First-principles data

The band of the Si-H stretch of SiH bonded to three Si (5 modes per cell) at the reacting site before the step Si-H* + MoO2Cl2 → Si-MoO2Cl* + HCl on Si(110) with each topmost Si atom capped by a single H (1.3 nm² supercell) was studied in DFT (PBEsol), where its intensity-weighted average harmonic wavenumber equals 2083 1/cm. The band of the antisymmetric Si-N stretch of NH bonded to two Si (one mode per cell) at the reacting site after the step N-H* + SiH2I2 → N-SiH2I* + HI on (0001)-oriented β-Si3N4 with 6.0 NH2 and 6.0 NH surface species per nm² (1.5 nm² supercell) was studied in rev-vdW-DF2 (remark: such values missed their lab check in r2SCAN+rVV10; the product may have lower forms), where its vibrational frequency in the harmonic approximation equals 962 1/cm. gaseous AlF2⁻ (singlet, anion of: aluminium difluoride) was studied in ωB97X-D3(BJ), where its ω_1 (harmonic, 3 modes in ascending order) equals 256 1/cm, its ω_2 (harmonic, 3 modes in ascending order) equals 631 1/cm and its ω_3 (harmonic, 3 modes in ascending order) equals 653 1/cm. The band of the O-H stretch of OH bonded to Hf and Si (one mode per cell) at the reacting site after the step Hf-O-H* + SiCl4 → Hf-O-SiCl3* + HCl (earlier: HfCl4 binds at O-H and loses Cl as HCl, then H2O replaces the grafted group's Cl with OH, releasing HCl (three times)) on α-cristobalite SiO2(101) surface with 4.9 single silanol groups per nm² (1.6 nm² supercell) was studied in r2SCAN+rVV10 (remark: such values missed their lab check in r2SCAN+rVV10; the product may have lower forms), where its vibrational frequency in the harmonic approximation equals 3702 1/cm, its fundamental frequency in the Morse oscillator model equals 3512 1/cm and its harmonic wavenumber after deuteration (H → D) equals 2695 1/cm. Within ωB97X-D3(BJ), gaseous Ru(NH2)⁺ (quintet, cation of: amidoruthenium) is found to have an ω_1 (harmonic, 6 modes in ascending order) of 494 1/cm, an ω_2 (harmonic, 6 modes in ascending order) of 610 1/cm, an ω_3 (harmonic, 6 modes in ascending order) of 633 1/cm, an ω_4 (harmonic, 6 modes in ascending order) of 1528 1/cm, an ω_5 (harmonic, 6 modes in ascending order) of 3516 1/cm and an ω_6 (harmonic, 6 modes in ascending order) of 3613 1/cm. The band of the N-C stretch of CH2 bonded to C and N (mixed with the N-C stretch of CH3 bonded to N; skeletal bend at Hf bonded to five N; one mode per cell) at the reacting site after the step N-H* + Hf(NEtMe)4 → N-Hf(NEtMe)3* + HNEtMe on AlN(10-10) with 1 ML NH2 atop surface Al and 1 ML H atop surface N (one per site) (0.9 nm² supercell) was studied in r2SCAN+rVV10 (remark: noisy force constants; the product may have lower forms), where its vibrational frequency in the harmonic approximation equals 1168 1/cm. The nitrogen–carbon complex (N_C–C_Si) in 4H-SiC (4H polytype, charge +1, Cs symmetry, local vibrational mode: the highest of 3) was studied in HSE06 at r2SCAN's lattice (remark: may lie within the host's longitudinal optical band), where its vibrational frequency in the harmonic approximation equals 1035 1/cm. The band of the antisymmetric C-O stretch of O bonded to C and Hf (one mode per cell) at the reacting site after the step OH* + CF3COOH → O2CCF3* + H2O on hydroxylated m-HfO2(-111) surface (OH coverage: 2.3 nm⁻² terminal, 2.3 nm⁻² bridging) (1.3 nm² supercell) was studied in r2SCAN+rVV10 (remark: such values missed their lab check in r2SCAN+rVV10; the product may have lower forms), where its vibrational frequency in the harmonic approximation equals 1657 1/cm and its harmonic wavenumber after deuteration (H → D) equals 1657 1/cm. Within PBEsol at r2SCAN's lattice, the hydrogen–silicon complex (H_i–Si_Al) in α-Al2O3 (space group R-3c) (charge 0, C1 symmetry, local vibrational mode: the 3rd highest of 3, a bend or wag of H across its bond to Si) (remark: the structure may be metastable in r2SCAN) is found to have a vibrational frequency in the harmonic approximation of 1137 1/cm. The band of the Mo-Cl stretch of Cl bonded to Mo (one mode per cell) at the reacting site after the step MoO2Cl2 → MoOCl2* + O* on uncovered (0001) face of ruthenium (1.0 nm² supercell) was studied in rev-vdW-DF2 (remark: such values missed their lab check in r2SCAN+rVV10; the product may have lower forms), where its vibrational frequency in the harmonic approximation equals 389 1/cm. The band of the Ge-H stretch of GeH bonded to three Ge (2 modes per cell) at the reacting site after the step AsH3(g) → AsH2* + H* (at two bonded surface atoms (bare Ge and bare Ge)) on otherwise H-terminated Ge(110) (1.4 nm² supercell) was studied in r2SCAN+rVV10 (remark: the product may have lower forms), where its intensity-weighted average harmonic wavenumber equals 2044 1/cm, its fundamental frequency in the Morse oscillator model equals 1962 1/cm and its harmonic wavenumber after deuteration (H → D) equals 1455 1/cm. Within ωB97X-D3(BJ), gaseous CFClI (name: chlorofluoroiodomethyl radical) is found to have an ω_1 (harmonic, 6 modes in ascending order) of 202 1/cm, an ω_2 (harmonic, 6 modes in ascending order) of 295 1/cm, an ω_3 (harmonic, 6 modes in ascending order) of 402 1/cm, an ω_4 (harmonic, 6 modes in ascending order) of 504 1/cm, an ω_5 (harmonic, 6 modes in ascending order) of 904 1/cm and an ω_6 (harmonic, 6 modes in ascending order) of 1182 1/cm. gaseous PS2⁺ (singlet, rearranged, cation of: phosphorus disulfide) was studied in ωB97X-D3(BJ), where its ω_1 (harmonic, 3 modes in ascending order) equals 458 1/cm, its ω_2 (harmonic, 3 modes in ascending order) equals 484 1/cm and its ω_3 (harmonic, 3 modes in ascending order) equals 746 1/cm. Within PBEsol at r2SCAN's lattice, the zirconium–aluminum complex (Zr_Y–Al_Y) in cubic Y2O3 (space group Ia-3) (charge -1, C1 symmetry, local vibrational mode: the only one found about its light atoms, mainly a stretch of O-Al) (remark: its lab check passed, but had no case like this; the structure may be metastable in r2SCAN) is found to have a vibrational frequency in the harmonic approximation of 623 1/cm. Within RPBE at r2SCAN's lattice, the hydrogen–vacancy complex (H_i–V_N) in wurtzite GaN (space group P63mc) (charge 0, Cs symmetry, local vibrational mode: the highest of 3, an asymmetric Ga-H-Ga stretch) (remark: rough, as the stretch pulls hard on its neighbours) is found to have a vibrational frequency in the harmonic approximation of 1790 1/cm. gaseous SrI2 (name: strontium diiodide) was studied in ωB97X-D3(BJ), where its ω_2 (harmonic, 4 modes in ascending order) equals 21 1/cm, its ω_3 (harmonic, 4 modes in ascending order) equals 130 1/cm and its ω_4 (harmonic, 4 modes in ascending order) equals 237 1/cm. Within DFT (r2SCAN), the zinc–silicon complex (Zn_Ga–Si_Ga) in InGaZnO4 (space group P2/m) (Ga and Zn ordered in rows, charge 0, C1 symmetry, local vibrational mode: the 2nd highest of 4) (remark: its lab check passed, but had no case like this) is found to have a vibrational frequency in the harmonic approximation of 865 1/cm, a harmonic frequency with the defect's ²⁸Si replaced by ³⁰Si of 854 1/cm and a ¹⁸O-labelled mode wavenumber in the harmonic approximation (label replacing one ¹⁶O at 1.64 Å from the Si of the defect) of 850 1/cm. N on O's site next to W on Hf's site in HfZrO4 (space group Pc) (polar orthorhombic phase, Hf and Zr in alternate (001) planes, charge +1, at a 3-fold site of O, C1 symmetry, local vibrational mode: the only one, mainly a stretch of W-N) was studied in DFT (r2SCAN) (remark: its lab check passed, but had no case like this), where its vibrational frequency in the harmonic approximation equals 989 1/cm and its harmonic wavenumber after ¹⁴N → ¹⁵N isotopic substitution at the defect N atom equals 960 1/cm. The band of the rock of CH3 bonded to Si (the highest in wavenumber of 3 such; 3 modes per cell) at the reacting site after the step O-H* + SiMe3(NMe2) → O-SiMe3* + HNMe2 on hydroxylated MgO(111), with 13.1 bridging OH per nm² (0.9 nm² supercell) was studied in rev-vdW-DF2 (remark: such values missed their lab check in r2SCAN+rVV10; the product may have lower forms), where its intensity-weighted average harmonic wavenumber equals 817 1/cm. Within HSE06 at r2SCAN's lattice, the titanium–fluorine complex (Ti_Hf–F_O) in HfSiO4 (space group I41/amd) (charge +1, Cs symmetry, local vibrational mode: the only one, mainly a stretch of Si-F, in a phonon gap) (remark: its lab check passed, but had no case like this) is found to have a vibrational frequency in the harmonic approximation of 747 1/cm.